1. α-cristobalite SiO2(101) with a single-silanol density of 4.9 nm⁻², band of the antisymmetric Hf-Cl stretch of Cl bonded to Hf (one mode per cell) at the reacting site before the step O-HfCl3* + H2Se → O-HfCl2(SeH)* + HCl (earlier: HfCl4 binds at O-H and loses Cl as HCl), 1.6 nm² surface cell: rev-vdW-DF2 average interatomic distance in the bonds that stretch 2.373 Å
2. HfO2 (Pca21), Ta on Hf's site, charge -2, spin 1/2, about C1 symmetry, nucleus: Hf with 7 O at 2.04 to 2.24 Å, 3.38 Å from the atom with the most spin: r²SCAN on HSE06 geometries (remark: this charge is never the stable one; the electron may be partly the host's own) Voronoi atomic spin population ρ 0.011 electrons